| Crystal | System | Functional | Remark | Result |
|---|---|---|---|---|
| GaMe3 adsorbed on hydroxylated tetragonal SrTiO3(001), SrO-ended, with 3.3 OH that bridge two Sr and 3.3 lattice OH per nm² | 0.83 intact molecules per nm² | RPBE-D3//r2SCAN+rVV10 | not checked against measurements; the real surface's reconstruction is left out; the surface is metastable, as it has a lower form; a bond of the surface opens | adsorption energy (negative if bound) -1.43 eV |
| amorphous InGaZnO<sub>4</sub> with 6.9 OH groups/nm² | C atom (in a molecule with no bond to the surface; bonded to H, N and 2 C; one of 2 alike) of intact adsorbed SiH3(NiPr2), coverage 0.86 × 10¹⁴ cm⁻² | HSE06 ΔSCF on r2SCAN+rVV10 geometries | not checked against measurements; one small patch, and a learned potential made the glass; the surface is metastable, as it has a lower form | core-level C 1s binding-energy shift (relative to C bonded to H, N and 2 C in gaseous SiH3(NiPr2)) -0.68 eV |
| CH<sub>3</sub>CH<sub>2</sub>I(ads) → CH<sub>2</sub>CH<sub>2</sub>I(ads) + H(ads) on Ru(0001) at an O precoverage of 9.8 nm⁻² | surface cell area 1.02 nm² | harmonic transition-state theory on r2SCAN+rVV10//rev-vdW-DF2 | the same calculation in rev-vdW-DF2 missed its lab check on clean surfaces' barriers; the barrier may be too high, as the path starts above the reactants' lowest state; any barrier to entering the layer is left out | log10 of the reaction probability per collision from the gas (300 °C, if the layer doesn't block it) -1.6 |
| bare cubic TaN(100), distorted | surface Ta atom (bonded to 5 N, and to S of the adsorbate; 0.1 Å below the adsorbate-free surface's top heavy atom) beside reacted SF4 (split into S (on Ta) and 4 × F (on Ta)), coverage 0.65 per nm² | r2SCAN on r2SCAN+rVV10 geometries | the thin slab distorts; the surface is metastable, as it has a lower form; other products may be lower | Bader charge of Ta (ground state) 2.18 e; Bader charge of Ta (with the core hole, counting its charge) 1.76 e |